Compound  System  Functional  Remark  Quadrupole coupling C_Q of ¹¹⁵In [MHz]
a-InGaZnO (In:Ga:Zn = 3:1:2)  In atom (bonded to 5 O; 3.61 Å from the defect) at an O vacancy holding one H (charge +1; as H on metal; the missing O was bonded to 3 In and 1 Zn; nearest metals Zn at 2.0 Å, In at 2.2 Å, In at 2.5 Å, In at 2.5 Å and In at 3.6 Å)  LAK on r²SCAN geometries  such values missed their lab check, which had only other elements; a learned potential made the glass  -399